{"formula": "Al3O3N with an amorphous structure", "case": "reaction Al-N + H2O → Al-OH + H-N of one molecule with one Al-N bond, at one 1.78 Å bond picked as typical, with the attacked Al bonded to 2 O and 2 N, and the leaving N to 4 Al at angles of 94°, 110° and 116° to the bond, with the molecule beside it, before it reacts", "xc": "r2SCAN+rVV10", "remark": "a learned potential made the glass; other bonds change too", "interatomic distance from the attacked Al center to the leaving-group N [angstrom]": 1.81, "Al–O distance (attacked atom to the molecule's O) [angstrom]": 2.17, "O(molecule)–H(transferred) distance [angstrom]": 1.03, "N···H distance (leaving atom to transferred atom) [angstrom]": 2.57}
{"formula": "AlN with an amorphous structure", "case": "reaction Al-N + H2O → Al-OH + H-N of one molecule with one Al-N bond, at one 2.04 Å bond picked for a low transition state, with the attacked Al bonded to 4 N, and the leaving N to 4 Al at angles of 87°, 114° and 116° to the bond, in the product", "xc": "r2SCAN+rVV10", "remark": "a learned potential made the glass; other bonds change too", "interatomic distance from the attacked Al center to the leaving-group N [angstrom]": 2.97, "Al–O distance (attacked atom to the molecule's O) [angstrom]": 1.81, "O(molecule)–H(transferred) distance [angstrom]": 2.24, "N···H distance (leaving atom to transferred atom) [angstrom]": 1.02}